HSE06 predicts that a Ti atom occupying an Al lattice site next to a Hf atom occupying an Al lattice site in wurtzite aluminium nitride (P6_3mc) (charge +1, spin 1/2, about Cs symmetry, nucleus: Al with 4 N at 1.87 to 1.90 Å, 3.17 Å from the atom with the most spin, mean of 2 alike) (remark: the isotropic part lacks core polarization) has an isotropic ²⁷Al HFCC of 9.24 MHz and a ²⁷Al anisotropic hyperfine constant b (A∥ = a + 2b) of 0.91 MHz.
HISS gives a Si vacancy near the interface of SiO2 on the (1-100) face of 4H-SiC (1.9 Å inside the 4H-SiC as measured from interface 1, site with 4 bonds to C) (remark: one site in one model; a metastable level in HSE06; the same calculation in HSE06 missed its lab check) a -1/-2 trap level above the valence band edge of 4H-SiC of 2.89 eV.